Task: estimate the DFT (LDA) result for a neutral nitrogen vacancy (V_N) (next to 3 Ga, 1 Sc and 2 Y) in YScGa2N4 (yttrium scandium gallium nitride) (space group P2/m, No. 10) (32-atom host supercell, chemical potentials taken from the elemental phases) (remark: doubtful: it includes the strain energy of another functional's geometry).
Answer: formation energy 3.06 eV

Q: What does rVV10 give for a neutral Se vacancy (site 3 of 3) in SrAg2SiSSe3 (space group P1) (32-atom cell, from the pure elements) (remark: doubtful: it includes the strain energy of another functional's geometry)?
A: The formation energy is 1.58 eV.

Q: What does r2SCAN+rVV10 give for a neutral indium vacancy (V_In) in intermetallic AgInSn (space group P2/m, No. 10) (24-atom host supercell, chemical potentials taken from the elemental phases)?
A: The formation energy is 0.78 eV.

Task: estimate the DFT (PBEsol) result for a neutral phosphorus-on-selenium antisite (P_Se) (site 6 of 6) in YTlP2Se6 (space group P21, No. 4) (40-atom host supercell, chemical potentials taken from the elemental phases).
Answer: formation energy 1.78 eV

Q: What does r2SCAN+rVV10 give for a neutral chromium vacancy (V_Cr) in intermetallic TaWCr4 (space group F-43m, No. 216) (24-atom host supercell, chemical potentials taken from the elemental phases)?
A: The formation energy is 2.17 eV.

Task: estimate the MACE-MPA-0 (machine-learned potential) result for the neutral oxygen interstitial (O_i) in Zr4AlN2 (zirconium aluminum nitride) (space group Cmcm, No. 63) (28-atom host supercell, chemical potentials taken from the elemental phases).
Answer: formation energy -3.59 eV

Task: estimate the PET-OMat-S (machine-learned potential) result for a neutral Si-on-Pt antisite (5-fold site) in Sc2Pt3CuSi4 (space group P-4m2) (40-atom cell, from the pure elements).
Answer: formation energy 2.34 eV

Task: estimate the DFT (PBEsol) result for a neutral hafnium-on-antimony antisite (Hf_Sb) in Hf6VSb2 (hafnium vanadium antimonide) (space group P31m, No. 157) (27-atom host supercell, chemical potentials taken from the elemental phases).
Answer: formation energy 2.88 eV

Q: What does hybrid DFT (HSE06) give for a neutral phosphorus-on-gallium antisite (P_Ga) in GaAl3PAs3 (space group P3m1, No. 156) (32-atom host supercell, chemical potentials taken from the elemental phases) (remark: doubtful: it includes the strain energy of another functional's geometry)?
A: The formation energy is 2.86 eV.

Task: estimate the DFT (PBEsol) result for a neutral carbon vacancy (Vac_C) (site 1 of 3) in Ti3V3C5N (space group P4/mmm, No. 123) (48-atom host supercell, chemical potentials taken from the elemental phases).
Answer: formation energy 0.46 eV

Task: estimate the r2SCAN+SOC result for a neutral calcium-on-aluminum antisite (Ca_Al) (site 2 of 4) in ordered Ba0.25Ca0.75Al2 (space group P3m1, No. 156) (36-atom host supercell, chemical potentials taken from the elemental phases) (remark: doubtful: it includes the strain energy of another functional's geometry).
Answer: formation energy 0.81 eV

Task: estimate the SevenNet-0+D3(BJ) (machine-learned potential) result for a neutral Rb vacancy in RbHS (space group Cmcm) (24-atom cell, from the pure elements).
Answer: formation energy 2.62 eV